Compound & Functional & Remark & Result \\
\hline
amorphous Fe80B13Si7 & r2SCAN meta-GGA & a learned potential made the glass & harmonic lattice specific heat C$_V$ at 500 K 0.494 J g⁻¹ K⁻¹; harmonic lattice specific heat C$_V$ at 600 K 0.502 J g⁻¹ K⁻¹ \\
a-ZnO-Ga$_2$O$_3$-ZrO$_2$-In$_2$O$_3$ (23.7 mol% ZrO$_2$, 14.8 mol% Ga$_2$O$_3$ and 3.6 mol% In$_2$O$_3$, balance ZnO) & r2SCAN meta-GGA & a learned potential made the glass & zero-frequency dielectric constant 14.199 \\